| formula | system | functional | remark | ¹⁷O quadrupolar coupling constant C_Q [MHz] |
|---|---|---|---|---|
| amorphous InGaZnO4 of low density (4.75 g/cm³) | O atom (bonded to 1 Ga and 2 Zn at 1.85 to 1.95 Å), defect-free, quenched sample 8 | r²SCAN with semicore states | such values missed their lab check; a learned potential made the glass | 4.68 |